## m-HfO₂, B at an interstitial site (Bᵢ), charge -1, atom: Hf with 7 O at 2.12 to 2.27 Å and 1 B at 2.31 Å, 2.3 Å from the defect
PBEsol ΔSCF on r²SCAN geometries results
remark: such values missed their lab check, which had only other elements; the frozen core may make Hf's shifts 10 to 20% too large; less sure, as charge may have moved towards the hole
Hf 4f binding energy shift with respect to the pristine bulk: -1.04 eV

## monoclinic HfO2(001) on amorphous SiO2, Hf atom (bonded to 2 H at 2.02 Å and 6 O at 2.10 to 2.40 Å; bonded to the added H; 1.4 Å into the monoclinic HfO2 from the interface) at an O vacancy with added 2 H (charge 0; 1.2 Å into the monoclinic HfO2 from the interface) in a stack
PBEsol ΔSCF on HSE06 geometries results
remark: atoms' shifts narrowly missed their lab check; one small model of the interface; the frozen core made Hf's shifts 21% too large in test molecules
Hf 4f core-level shift (CLS) referenced to the mean binding energy within the m-HfO₂ in the absence of the defect: 0.51 eV
initial-state part of the Hf 4f XPS chemical shift, measured from the mean line position within the monoclinic HfO₂ with the defect absent: 0.66 eV
final-state contribution to the Hf 4f core-level shift relative to the average line inside defect-free monoclinic HfO₂: -0.15 eV